Computed values

Compound	Symmetry	System	Functional	Result
Sc4RhGa3	-	(110)-oriented slab, about 9 Å thick, with aluminum in place of the outermost gallium	DFT (PBEsol)	density of states within about 0.2 eV of the Fermi level 0.686 states/eV per atom
tetragonal RhPt (110) surface	I4_1/amd, #141	d_slab = 6.8 Å	rev-vdW-DF2	work function 5.1 eV
ThCr2Si2-type LaCo2P2	-	-	DFT-LDA	density of states within about 0.4 eV of the Fermi level 0.835 states/eV per atom
tetragonal Ti3Se2	I4/mmm, #139	2D slab, 2 ML	HSE06+D3(BJ)	calculated band gap 0.0 eV